DFT results

compound  space group  case  functional  remark  highest Γ-point phonon frequency [cm⁻¹]
HfRhSn  Pnma  -  PET-OMAD-S (machine-learned potential)  without LO-TO splitting  213
Cd4HgZnSe6  P3m1  -  SG4  without LO-TO splitting  221
HgGaSbSe  R3m  -  SevenNet-l3i5 (machine-learned potential)  without LO-TO splitting  195
PdSnF6  R-3m  -  r²SCAN  without LO-TO splitting  568
AuCuBrI  P3m1  -  WC  without LO-TO splitting  183
NaBiSn2O6  Cmm2  -  MACE-MPA-0 (machine-learned potential)  doubtful; without LO-TO splitting  712
La3Ga  P4/mmm  -  PET-OMat-S (machine-learned potential)  without LO-TO splitting  132
K2ZnH4  I4/mmm  -  SevenNet-0 (machine-learned potential)  without LO-TO splitting  1170
TiFeGa  I4mm  -  PET-OMat-S (machine-learned potential)  without LO-TO splitting  297
Ti5NbCo6  Immm  -  SevenNet-l3i5 (machine-learned potential)  doubtful: it relaxed to a cell whose proportions differ from the given one's by over 8%; without LO-TO splitting  205
Cu6S3Se2Te  R3m  -  MACE-MPA-0 (machine-learned potential)  without LO-TO splitting  317
Hg2Zn3S5  R3m  -  PET-OMAD-S (machine-learned potential)  without LO-TO splitting  335
B2Al4N3As3  Cm  -  PET-OMAD-S (machine-learned potential)  without LO-TO splitting  1191
Tl4CdHgS4  P2/m  -  PET-OMAD-S (machine-learned potential)  without LO-TO splitting  359
In8As7Sb  P-4m2  -  GFN1-xTB (tight binding)  without LO-TO splitting  228
Mn8Ge  I4/mmm  -  PET-OMat-S (machine-learned potential)  without LO-TO splitting  284
Ni13CoIr2  P4/mmm  -  MACE-MPA-0 (machine-learned potential)  without LO-TO splitting  279
Ni3Bi  I4/mmm  -  PBEsol  without LO-TO splitting  220
Mn2ZnGa  P4/mmm  -  PET-OMat-S (machine-learned potential)  without LO-TO splitting  254
SrHg2P2  P-3m1  -  PET-MAD-S 1.6 (machine-learned potential)  without LO-TO splitting  224
VFe2Al  P4/mmm  -  HSE06  without LO-TO splitting  447
BaAg2Ga3  P6/mmm  -  HSE06  without LO-TO splitting  170
hexagonal close-packed Ru  -  +1.6% biaxial strain in the (0001) plane, other dimensions held  EAM (force field)  without LO-TO splitting  333
Sn2AsP  Amm2  -  PET-MAD-S 1.6 (machine-learned potential)  without LO-TO splitting  277